Computed values

Calculations on the aqueous cleavage of the Si-Si bond of SiH(OH)2-SiH3 (a cluster model of silicon) by water (3 further explicit waters, in pure water, direct path with no adduct) with r2SCAN-D4/SMD//B3LYP-D4 (remark: this method missed its lab check) yield a Gibbs energy barrier at 25 °C (largest rise from the reactants or any minimum reached first) of 85.6 kJ/mol and a log10 of the Eyring rate per bond in s⁻¹ (25 °C, in pure water) of -2.2.